| Formula | Space group | Case | Method | Remark | Result |
|---|---|---|---|---|---|
| wurtzite zinc oxide | P6_3mc | V_Zn-S_O, q = 0 | r2SCAN | - | mean QTAIM charge q(Zn) of 2 atoms 3.6 Å from the centre of the defect 1.28 e; mean QTAIM charge q(O) of 4 atoms 3.9 Å from the centre of the defect -1.27 e |
| the (10-12)[1-210] symmetric tilt grain boundary in hcp Ru | - | pulled along its normal at 0 K with the lateral lattice held, 32-site bicrystal 2.7 Å across at its narrowest with boundaries 13 Å apart, 450 eV cutoff, strain counted from the clean bicrystal's length, tension positive | PBEsol | not fully relaxed | normal stress at 16.5% strain 27.4 GPa; normal stress at 18% strain 28.0 GPa |
| gaseous CoCp(CO)(NH3) | - | name: ammine(carbonyl)(cyclopentadienyl)cobalt | ωB97M-V//ωB97X-D3(BJ) | a ground state's spin is unsure | E(cation, optimized) − E(cation, neutral geometry) -0.56 eV |
| S vacancy in free-standing puckered monolayer GeS | - | - | dielectric-dependent range-separated hybrid r²SCAN | the defect holds the carrier little better than the perfect sheet does; an unsure charge correction; a charge is only barely stable; such values missed their lab check | ε(−1/−2) − E_v 3.15 eV; E_c − ε(−1/−2) 0.31 eV; vacuum-aligned ε(-1/-2) -3.00 eV |
| diamond cubic silicon | Fd-3m | F_i-Au_Si, charge +1, spin 1/2, about Cs symmetry, nucleus: Si with 4 Si at 2.35 to 2.36 Å, 3.69 Å from the atom with the most spin, mean of 2 alike | PBEsol on HSE06 geometries | the isotropic part lacks core polarization | isotropic ²⁹Si hyperfine parameter A_iso -11.7 MHz; A_dip(²⁹Si) (A∥ = A_iso + 2A_dip) -2.42 MHz |
| PH3 adsorbate on a hydroxylated Y2O3(111) surface (bixbyite structure) with a bridging OH coverage of 3.1 per nm² | - | non-dissociative adsorption, θ = 0.52 nm⁻² | r²SCAN+rVV10 | - | surface deformation energy 0.02 eV; E(adsorbate in adsorbed geometry) − E(relaxed free adsorbate) 0.01 eV; adsorbate-surface interaction energy E_int at the adsorbed geometry -0.51 eV; nonlocal correlation contribution to the adsorption energy (dispersion) -0.17 eV; ΔE_ZPE on adsorption 0.05 eV; top harmonic vibrational wavenumber of the adsorbate 2433 cm⁻¹ |
| Nb | Im-3m | N migration by the interstitial mechanism | PBEsol on rescaled r²SCAN geometries | the same calculation in r2SCAN missed its lab check on diffusivities | migration barrier for 3D diffusion without ZPE correction 1.50 eV; 3D diffusion barrier with r2SCAN zero-point correction 1.47 eV |
| cubic iron (Fe) | Im-3m | cleavage fracture on a (110) plane decorated with Sb_Fe substitutional defects, antimony sheet concentration 4.55/nm², equivalent to 1 in every 4 primitive planar cells, neutral supercell, split at an interlayer distance of 1.97 Å | r²SCAN on rescaled PBEsol geometries | the same calculation in PBEsol missed its lab check | E_seg per Sb atom (bulk → relaxed cleavage surface, negative values weaken cohesion) -2.30 eV; relative change in relaxed work of separation with respect to the pure crystal -31.2 % |
| amorphous In-Ga-Zn-O (In:Ga:Zn = 5:1:3) | - | metal with a share of the trapped electrons at interstitial H (charge -1; with two electrons trapped on metals) | r²SCAN ΔSCF | not checked against measurements; a learned potential made the glass; most sites may ionize in a larger cell; some sites aren't minima in HSE06; most sites include a lasting rearrangement of the glass; most sites are probably less stable than at charge +1 | 1-standard-deviation spread of the In 3d XPS chemical shift over the 21 sites at which that atom is indium 0.23 eV |
| gaseous IrMeF⁻ | - | singlet, rearranged, anion of: fluoro(methyl)iridium | PBE0-D3(BJ)//ωB97X-D3(BJ) | a ground state's spin is unsure | ΔE_elec(triplet − singlet) 0.07 eV |
| amorphous SiO2 with 4.1 OH/nm² | - | Mo(CO)6 adsorbed on a full inhibitor layer of HCOOH (bound by HCOOH + OH* → CHO2* + H2O; 4.1 per nm²), 1.45 nm² slab cell, gas phase at 10 Pa | transition-state theory on HSE06-D3(BJ)//r²SCAN+rVV10 | not checked against measurements; one patch of a glass that a learned potential made; the slab has a lower form; with estimated vibrations | log10 θ_mol,eq (fractional, non-reactive) at 250 °C -7.6 |
| transformation of HF plus SiHF3 into SiF4 plus H2 under aqueous conditions | - | 1 M in pure H2O, no dissociation, no explicit solvent waters | PBE0-D3(BJ)/SMD//B3LYP-D4 | checked against only a few measurements; the continuum hydrates HF too weakly | reaction free energy at 25 °C -89.9 kJ/mol |